Calculated properties

- a Ga vacancy near the interface of Al2SiO5 on GaN(0001), 1.5 Å into the GaN from interface 2, the N face, (000-1), of GaN against Al2SiO5, at a site bonded to 4 N: TASK (remark: one site in one model; the defect moves or rebonds away from this site; includes a wider rearrangement of the stack; not converged with the cell's size; the same calculation in HSE06 missed its lab check) energy of the +3/+2 transition level relative to the valence-band edge of GaN 0.84 eV
- O vacancy close to the GaN(0001)/Al<sub>2</sub>O<sub>3</sub> interface, 1.1 Å into amorphous Al<sub>2</sub>O<sub>3</sub> from interface 1 (Ga face, (0001), of GaN): HSE06 (remark: one site in one model; a metastable level; includes a wider rearrangement of the stack; a lower structure may be missing; this method missed its lab check) energy of the +2/+1 transition level relative to the valence-band edge of GaN 2.55 eV
- near-interface interstitial H atom in the HfO<sub>2</sub>-on-GaN(0001) stack, 2.5 Å from interface 1 on the GaN side, Ga-polar GaN(0001)/HfO<sub>2</sub>, bound to 1 N in the +1 charge state and 3 Ga in the -1 state: TASK (remark: one site in one model; one charge is only metastable; the same calculation in HSE06 missed its lab check) energy of the +1/0 transition level relative to the valence-band edge of GaN 3.46 eV